Computed values

Ag5Zn2Al in Pbam was studied in r²SCAN, where its unscreened Drude plasma frequency ħω_p equals 7.83 eV, its smallest eigenvalue of the unscreened plasma frequency tensor equals 7.40 eV, its Q_LSP (−ε′/ε″) at 633 nm equals 1.0, its percentage of solar radiation absorbed by an opaque slab equals 20 %, its visible light transmittance of a 10 nm film equals 27 % and its width of the energy range where the principal components of Re ε differ in sign equals 0.00 eV.
Within r²SCAN, rhombohedral Y3FeCo8 in R-3m, no. 166 is found to have a plasma frequency of 2.97 eV, a Fermi velocity vF (rms) of 2.28 ×10⁵ m/s, a ρλ of 16.7 ×10⁻¹⁶ Ω m², a minimum plasma frequency of 2.84 eV, a Drude plasma energy (maximum over directions) of 3.21 eV and a product of resistivity and electron mean free path along the most favourable axis of 14.4 ×10⁻¹⁶ Ω m².
hexagonal Pr2Zn17 in P6_3/mmc, no. 194 was studied in r²SCAN, where its closest Zn–Zn contact distance equals 2.55 Å and its Pr–Zn nearest-neighbor distance equals 3.09 Å.
monoclinic Li3NbO4 in C2/m, no. 12 was studied in HSE, where its computed minimum direct band gap equals 3.92 eV and its computed energy gap including spin-orbit interaction equals 3.85 eV.
Within r²SCAN, hexagonal La3IrAl3Sn2 in P-62m, no. 189 is found to have an Al quadrupolar coupling magnitude of 9.75 MHz, a maximum aluminum nuclear quadrupole resonance (NQR) frequency of 2.93 MHz, a principal EFG component Vzz at the Sn site of -22.3 ×10²¹ V/m² and an EFG asymmetry parameter η at the Sn site of 0.00.
Np2O2IBr in P4mm was studied in r²SCAN+rVV10, where its absolute local spin moment on Np including SOC equals 3.21 Bohr magnetons and its net spin moment with SOC equals 7.76 μB per formula unit.
Within r²SCAN, orthorhombic Ta2Nb3W in Cmmm, no. 65 is found to have an interband ε2 at 0.5 eV of 55, an interband ε2 at 0.75 eV of 20, an interband ε2 at 1 eV of 11, an interband ε2 at 1.25 eV of 10, an interband ε2 at 1.5 eV of 12 and an interband ε2 at 2 eV of 17.
Within r²SCAN+rVV10, BaTmAuTe3 in Cmcm is found to have a hole effective mass along a of 0.18 m₀, a hole effective mass along c of 0.69 m₀ and an effective mass of holes in the b direction of 0.94 m₀.
CaCrP4O12 in C2/c was studied in r²SCAN+U, where its electron density-of-states effective mass equals 14 m₀, its 300 K effective density of conduction-band states NC equals 1.3e+21 cm^-3, its separation between the lowest conduction band and the next one of the same spin equals 0.00 eV, its separation between the spin-up and spin-down conduction band minima equals 1.04 eV, its hole effective mass equals 10 m₀ and its m*_DOS,h equals 6.1 m₀.
Within r²SCAN, hexagonal Sc3Mg3Pt2Au in P-62m, no. 189 is found to have a R at λ = 450 nm of 55 %, a R at λ = 550 nm of 63 %, a R at λ = 633 nm of 65 % and a R at λ = 650 nm of 64 %.
Within r²SCAN, SrY4In5 in P4/mmm is found to have an Y 4d electron count per atom (filled states) of 2.1, an occupied Y 4d band centre relative to EF of -2.06 eV, an In 5s electron count per atom (filled states) of 1.3, an occupied In 5s band centre relative to EF of -5.76 eV, an In 5p electron count per atom (filled states) of 2.3 and an occupied In 5p band centre relative to EF of -2.06 eV.
RbNaWS4 in P21/m was studied in r²SCAN+rVV10, where its cell volume per atom equals 27.5 A^3/atom.
Within r²SCAN+rVV10 shifted to the HSE06 gap, triclinic C16H15AgN4O3S in P-1, no. 2 is found to have a refractive index at 589 nm at 21° to the c axis of 1.75, a n(589 nm) at 47° from the a axis of 1.82 and a n(589 nm) at 43° from the a axis of 1.92.
Hf4CuZn3 in P4/mmm was studied in r²SCAN, where its enthalpy of formation equals -0.19 eV per atom.
monoclinic Ba3CuRu2O9 in C2/m, no. 12 was studied in r²SCAN, where its second-order elastic constant C44 equals 56.8 GPa, its second-order elastic constant C55 equals 68.0 GPa, its second-order elastic constant C66 equals 75.7 GPa, its second-order elastic constant C15 equals 30.2 GPa, its second-order elastic constant C25 equals -3.4 GPa and its second-order elastic constant C35 equals 23.0 GPa.
orthorhombic Y2Ni4Sn3 in Cmce, no. 64 was studied in r²SCAN, where its unscreened Drude plasma frequency ħω_p equals 3.07 eV, its smallest eigenvalue of the unscreened plasma frequency tensor equals 2.94 eV, its position of the lowest plasmon resonance equals 14.19 eV, its Q_LSP (−ε′/ε″) at 633 nm equals 0.04, its percentage of solar radiation absorbed by an opaque slab equals 44 % and its visible light transmittance of a 10 nm film equals 32 %.
Within r²SCAN, cubic PtAlSn in F-43m, no. 216 is found to have a Pt–Al nearest-neighbor distance of 2.67 Å and a Pt–Sn nearest-neighbor distance of 2.67 Å.
Within r²SCAN+rVV10, monoclinic NiCoS4 in P2/m, no. 10 is found to have a cell volume per atom of 15.1 A^3/atom.
orthorhombic Cs2Pd2RhS4 in Fmmm, no. 69 was studied in r²SCAN+rVV10 shifted to the HSE06 gap, where its n∞ equals 2.53, its ε_inf equals 6.39, its refractive index at 589 nm equals 2.52, its Δn(λ → ∞) equals 0.227, its Δn(589 nm) equals 0.153 and its direct absorption onset at α = 1 μm⁻¹ equals 1.48 eV.
Within r²SCAN+U, rock-salt MnO in Fm-3m is found to have an energy separation to the next valence band of the same spin of 0.00 eV.
Within r²SCAN, KZrF5 in P-1 is found to have an average net Bader charge per K atom of 0.92 e, an average net Bader charge per Zr atom of 2.89 e and an average net Bader charge per F atom of -0.76 e.
tetragonal Rh4Zn2InSn in P4/mmm, no. 123 was studied in r²SCAN, where its color coordinate L* equals 78, its redness (a*) equals -3, its CIE 1976 b* coordinate equals 6 and its C* (CIELAB color) equals 7.
Within r²SCAN, hexagonal Ba2IrGa3 in P6_3/mmc, no. 194 is found to have a Ga 4p electron count per atom (filled states) of 2.5 and an occupied Ga 4p band centre relative to EF of -2.48 eV.
NdNi2As2 in I4/mmm was studied in r²SCAN, where its plasma frequency equals 4.44 eV, its Fermi velocity vF (rms) equals 5.91 ×10⁵ m/s, its ρλ equals 15.2 ×10⁻¹⁶ Ω m², its minimum plasma frequency equals 4.16 eV, its Drude plasma energy (maximum over directions) equals 4.94 eV and its product of resistivity and electron mean free path along the most favourable axis equals 12.4 ×10⁻¹⁶ Ω m².